niobium-doped WS2 with a dopant concentration of 10^19.3 cm⁻³, grown at 1100 °C and anion share 0.9 by VASP (PBEsol) (remark: an upper limit) => log10 of the compensating charge density in cm⁻³ 12